Computed values

[binary-encounter-Bethe (BEB) theory on G0W0 levels//ωB97X-D3(BJ)] gaseous SnO(OH), name: hydroxooxotin (remark: this method missed its lab check): maximum total EI cross section = 7.46 Å²
[r2SCAN] interstitial H in amorphous In-Ge-O with an In/Ge atomic ratio of 5/1, q = +1, H attached to an O that binds In at 2.09 Å, 2.23 Å and 2.50 Å, with the second-nearest O 1.81 Å from H (remark: a learned potential made the glass; this method's wavenumbers just missed their lab check): harmonic ν(O-H) = 3446 1/cm, O–H distance = 0.979 Å, net atomic charge of H from Bader analysis = 0.62 e
[one-shot HSE06 on r2SCAN+rVV10 orbitals and geometries] freestanding ZrO2 membrane with (111) faces and 6 cation layers, derived from the polar oIII polymorph (Pca2_1), polar axis c, with 1 × (OH⁻ added on the positive face and H⁺ added on the negative face), doped with 1 Ti for Zr per 46 Å² cell, dopants in the middle layers (remark: not checked against measurements; sensitive to the arrangement of H; the k-mesh can miss a band edge): ionization energy (IE) of the surface toward which the polarization points = 7.30 eV, ionization energy of the negative polar surface = 6.85 eV, electron affinity χ of the positively poled surface = 2.48 eV, electron affinity of the negative polar surface = 2.03 eV, calculated energy gap (counting any surface states) = 4.82 eV
[HSE06] interstitial O near the interface of amorphous ZrO2 on amorphous Al2O3, 4.3 Å into the amorphous ZrO2 from interface 1, bonded to 1 O + 2 Zr at charge +2, bonded to 3 Zr at charge -2 (remark: one site in one model; a metastable level; includes a wider rearrangement of the stack; the defect moves or rebonds away from this site; its depth differs with its charge; this method missed its lab check): +2/+1 CTL referenced to the VBM of amorphous ZrO2 = 1.07 eV, separation between the amorphous ZrO2 conduction-band edge and the +2/+1 trap level, E_C − E_t = 3.99 eV, +2/+1 CTL referenced to the VBM of amorphous Al2O3 = 1.10 eV, separation between the amorphous Al2O3 conduction-band edge and the +2/+1 trap level, E_C − E_t = 4.34 eV
[DD-PBE0 on HSE06 geometries] monoclinic hafnium oxide [P21/c, No. 14], W_Hf–Sc_Hf center, charge +2, spin 1/2, about C1 symmetry, nucleus: W with 7 O at 1.85 to 2.25 Å, part of the defect, 3.66 Å from the atom with the most spin (remark: transition-metal guests' couplings missed their lab check; the PAW potential made test molecules' isotropic parts too large; the isotropic part lacks core polarization): isotropic component of the ¹⁸³W hyperfine interaction = -1.01 MHz
[r2SCAN] Cr at the Σ5 symmetric tilt grain boundary on the (210) plane with [001] tilt axis in fcc Rh, solute coverage of one atom per 0.81 nm² (remark: this method missed its lab check): E_seg,min (from a bulk Rh substitutional site, negative if bound) = -0.09 eV
[PBEsol] alpha-cristobalite SiO2(101) with mixed OSiMe3/OH termination (2.4 and 2.4 groups/nm², respectively), band of the antisymmetric deformation of CH3 bonded to Si (4 modes per cell) at the reacting site before the step O-H* + SiMe3(NMe2) → O-SiMe3* + HNMe2, 1.6 nm² supercell (remark: such values missed their lab check in r2SCAN+rVV10; one of several forms of this termination): intensity-weighted harmonic frequency ΣI_iω_i/ΣI_i = 1385 1/cm
[HSE06 ΔSCF on r2SCAN+rVV10 geometries] α-Al2O3 (0001) (hydroxylated, bridging OH: 15.3 nm⁻²), Cl atom (in Cl2Sb; bonded to Sb; accepting an H bond from O; one of 2 alike) of the adsorbed product of the step O-H* + SbCl3 → O-SbCl2* + HCl, coverage = 0.73/nm2 (remark: its lab check passed, but had no case like this; the product may have lower forms; less sure, as electrons probably drifted into a level that the hole pulls down): E_B(Cl 2p3/2) (adsorbate-free surface E_vac = 0, calibrated to one experimental line) = 202.55 eV
[PBEsol on HSE06 geometries] 4H-silicon carbide [P63mc, No. 186], C vacancy adjacent to a vanadium-for-Si substitution, 4H polytype, charge +1, spin 1, on the hexagonal site of C and the hexagonal site of Si, about C3v symmetry, nucleus: Si with 4 C at 1.86 to 1.90 Å, 3.09 Å from the atom with the most spin, mean of 6 alike (remark: the isotropic part lacks core polarization): isotropic hyperfine interaction with the ²⁹Si nucleus = -13.2 MHz, axial spin-dipolar term b of the ²⁹Si A-tensor (A∥ = a_iso + 2b) = -0.62 MHz
[optB86b-vdW] bilayer of GaSe-type Ga2SeTe (Te-Ga-Ga-Se from the bottom) on SnSe2 in AbC CaaC stacking, site letters run upward, cations lowercase and anions uppercase, layers constrained to equal in-plane lattice constants (remark: not checked against measurements; rough, as the gap is nearly or fully closed; sensitive to the choice of valence shells): energy relative to AbC AbbA stacking = 97.39 meV per unit cell, interlayer spacing d (between the facing atomic planes) = 3.949 Å
[r2SCAN+rVV10//rev-vdW-DF2] Al(N(CH3)2)2(acac) adsorbed on Al-terminated NiAl(100), acac: acetylacetonate (remark: the same calculation in rev-vdW-DF2 missed its lab check on binding energies): Gibbs adsorption energy within the harmonic approximation at 200 °C and 10 Pa = -2.75 eV, Gibbs adsorption energy within the harmonic approximation at 300 °C and 10 Pa = -2.39 eV, Gibbs adsorption energy within the harmonic approximation at 400 °C and 10 Pa = -2.03 eV
[HSE06] polar orthorhombic Hf0.5Zr0.5O2 whose cation sites are 12.5% Gd and 6.25% Si, with 3.12% of the O sites vacant to compensate, fully relaxed, single Hf13Zr13Gd4Si2O62 SQS (remark: not checked against measurements; the polar phase is strongly distorted; a more distorted form of the stress-free polar phase is lower): mean optical dielectric constant = 4.33